trigonal La2Au6Al [#164], neutral gold-on-lanthanum antisite, 27-atom supercell | DFT-r2SCAN | largest atomic shift in the host crystal: 0.176 Å
4H-SiC [P63mc], P substituting for C (site 2 of 2), 1 in 16 | DFT-PBEsol | calculated width of the largest electronic gap close to EF: 0.944 eV | calculated highest occupied to lowest unoccupied eigenvalue gap: 0.000 eV [lab value: undoped SiC (4H, P63mc): band gap 3.1 eV (298 K)]
tetragonal Zn2SiO4 [#121], (101) slab, 4.0 Å thick film | DFT-r2SCAN | CBM depth below vacuum: 3.81 eV
V4AuAlC2 [P-6m2], (11-20) surface, 4.3 Å film | DFT-PBEsol | electronic density of states near the Fermi level (within about 0.2 eV): 0.633 states/eV per atom
β-Nb2C [P-31m], Cr substituting for Nb, 1 in 18 | DFT-HSE06 | electronic density of states near the Fermi level (within about 0.4 eV): 0.327 states/eV per atom
InAsS3, neutral As-on-S antisite (next to 2 As and 1 In) in a sheet, 20-atom cell | PBEsol+D3(BJ) (remark: doubtful) | WF: 5.67 eV
rhombohedral LaFAt2 [#160], sheet, 2-layer | HSE06+D3 | average distance from each atom to its closest neighbor: 2.948 Å | thickness excluding van der Waals radii: 12.95 Å | mean interlayer d-spacing: 8.303 Å
orthorhombic MgHgSeTe [#25] | DFT-r2SCAN | lattice parameter a: 4.478 Å | lattice parameter b: 4.482 Å | c-axis length: 6.195 Å
NiSn2 [Fm-3m] | rev-vdW-DF2 (remark: doubtful) | electronic density of states near the Fermi level (within about 0.4 eV): 0.378 states/eV per atom
Si3C2Ge [P-4m2], neutral F interstitial, 48-atom cell | HSEsol | electronic density of states near the Fermi level (within about 0.4 eV): 0.131 states/eV per atom
tetragonal BaLa3 [#123], (110) slab, 5.2 Å thick film | DFT-PBEsol | calculated energy band gap: 0.00 eV
orthorhombic LiY [#65] | WC (remark: doubtful: it includes the strain energy of another functional's geometry) | enthalpy of mixing ΔH_mix with respect to pure P63/mmc lithium and P63/mmc yttrium: 161.5 meV/atom